Q: What does r2SCAN+rVV10 give for Pd1 Rb2 Te2 in #71 (T/K = 300)?
A: The κ-weighted median phonon group velocity for transport along the least conductive direction is 1.3 km/s and the median τ of heat-carrying phonons along the direction of lowest κ is 12 ps.

Q: What does r2SCAN+rVV10 give for AlSe in C2/m (at 300 K)?
A: The median group velocity of heat-carrying phonons along the direction of highest thermal conductivity is 1.8 km/s and the median lifetime of heat-carrying phonons along the direction of highest thermal conductivity is 17 ps.

Task: estimate the r2SCAN meta-GGA result for K3 Lu1 O8 P2 in #11 (T/K = 300).
Answer: κ-weighted median phonon group velocity for transport along the least conductive direction 1.5 km/s and median τ of heat-carrying phonons along the direction of lowest κ 3.9 ps

Task: estimate the r2SCAN+rVV10 result for Cs1 Gd1 Mn1 Se3 in #63 (T/K = 600).
Answer: κ-weighted median phonon group velocity for transport along the least conductive direction 1.1 km/s and median τ of heat-carrying phonons along the direction of lowest κ 7.9 ps

Task: estimate the r2SCAN meta-GGA result for K1 P1 Zn1 in #194 (T/K = 600).
Answer: κ-weighted median phonon group velocity for transport along the least conductive direction 1.4 km/s and median τ of heat-carrying phonons along the direction of lowest κ 4.0 ps

Q: What does r2SCAN meta-GGA give for Nb2 O8 Zn1 Zr1 in #3 (T/K = 300)?
A: The median group velocity of heat-carrying phonons along the direction of highest thermal conductivity is 2.3 km/s and the median lifetime of heat-carrying phonons along the direction of highest thermal conductivity is 4.0 ps.

Q: What does r2SCAN+U give for BaCr(PO4)2 in C2/m (at 300 K)?
A: The median group velocity of heat-carrying phonons along the direction of highest thermal conductivity is 2.4 km/s and the median lifetime of heat-carrying phonons along the direction of highest thermal conductivity is 1.3 ps.

Q: What does r2SCAN+rVV10 give for Cu1 Rb2 S4 V1 in #70 (T/K = 600)?
A: The κ-weighted median phonon group velocity for transport along the least conductive direction is 1.2 km/s and the median τ of heat-carrying phonons along the direction of lowest κ is 6.2 ps.

Q: What does r2SCAN+rVV10 give for P1 Sb1 Sr2 Zn1 in #36 (T/K = 600)?
A: The κ-weighted median phonon group velocity for transport along the least conductive direction is 1.7 km/s and the median τ of heat-carrying phonons along the direction of lowest κ is 10 ps.

Q: What does r2SCAN+U give for Ag1 C2 Fe1 O6 in #148 (T/K = 300)?
A: The median group velocity of heat-carrying phonons along the direction of highest thermal conductivity is 2.0 km/s and the median lifetime of heat-carrying phonons along the direction of highest thermal conductivity is 5.5 ps.

Task: estimate the r2SCAN+rVV10 result for CdI2-type MgCl₂ (T/K = 600).
Answer: median group velocity of heat-carrying phonons along the direction of highest thermal conductivity 2.6 km/s and median lifetime of heat-carrying phonons along the direction of highest thermal conductivity 1.9 ps

Q: What does r2SCAN meta-GGA give for SrTa2O6 in Pnma (at 600 K)?
A: The κ-weighted median phonon group velocity for transport along the least conductive direction is 2.1 km/s and the median τ of heat-carrying phonons along the direction of lowest κ is 4.7 ps.

Q: What does r2SCAN meta-GGA give for N2 Te1 Th2 in #139 (T/K = 300)?
A: The median group velocity of heat-carrying phonons along the direction of highest thermal conductivity is 1.8 km/s and the median lifetime of heat-carrying phonons along the direction of highest thermal conductivity is 11 ps.

Q: What does r2SCAN meta-GGA give for B1 Ba1 F3 O1 in #14 (T/K = 300)?
A: The median group velocity of heat-carrying phonons along the direction of highest thermal conductivity is 2.1 km/s and the median lifetime of heat-carrying phonons along the direction of highest thermal conductivity is 1.5 ps.

Task: estimate the r2SCAN meta-GGA result for Cu1 S3 Sc1 Sr1 in #63 (T/K = 300).
Answer: κ-weighted median phonon group velocity for transport along the least conductive direction 2.7 km/s and median τ of heat-carrying phonons along the direction of lowest κ 14 ps

Task: estimate the r2SCAN meta-GGA result for Al3 Cu1 P2 Se2 in #115 (T/K = 600).
Answer: median group velocity of heat-carrying phonons along the direction of highest thermal conductivity 2.2 km/s and median lifetime of heat-carrying phonons along the direction of highest thermal conductivity 5.6 ps

Task: estimate the r2SCAN+U result for UVO5 in Pbcm (at 600 K).
Answer: κ-weighted median phonon group velocity for transport along the least conductive direction 2.0 km/s and median τ of heat-carrying phonons along the direction of lowest κ 3.6 ps

Q: What does r2SCAN+rVV10 give for CsP7 in Pbcm (at 300 K)?
A: The κ-weighted median phonon group velocity for transport along the least conductive direction is 1.3 km/s and the median τ of heat-carrying phonons along the direction of lowest κ is 7.2 ps.

Q: What does r2SCAN meta-GGA give for MgHfN2 in Pnma (at 600 K)?
A: The median group velocity of heat-carrying phonons along the direction of highest thermal conductivity is 2.9 km/s and the median lifetime of heat-carrying phonons along the direction of highest thermal conductivity is 15 ps.

Q: What does r2SCAN+rVV10 give for Si1 Te1 in #36 (T/K = 300)?
A: The median group velocity of heat-carrying phonons along the direction of highest thermal conductivity is 1.8 km/s and the median lifetime of heat-carrying phonons along the direction of highest thermal conductivity is 11 ps.

Q: What does r2SCAN meta-GGA give for O6 Pd1 Sr1 Te1 in #149 (T/K = 300)?
A: The median group velocity of heat-carrying phonons along the direction of highest thermal conductivity is 2.2 km/s and the median lifetime of heat-carrying phonons along the direction of highest thermal conductivity is 13 ps.

Q: What does r2SCAN+rVV10 give for C22H12MnO8 in P-1 (at 300 K)?
A: The median group velocity of heat-carrying phonons along the direction of highest thermal conductivity is 2.9 km/s and the median lifetime of heat-carrying phonons along the direction of highest thermal conductivity is 4.2 ps.

Q: What does r2SCAN meta-GGA give for As1 Dy1 Se1 in #62 (T/K = 300)?
A: The κ-weighted median phonon group velocity for transport along the least conductive direction is 1.6 km/s and the median τ of heat-carrying phonons along the direction of lowest κ is 12 ps.

Q: What does r2SCAN meta-GGA give for B1 Ba1 O5 P1 in #154 (T/K = 300)?
A: The κ-weighted median phonon group velocity for transport along the least conductive direction is 2.1 km/s and the median τ of heat-carrying phonons along the direction of lowest κ is 9.3 ps.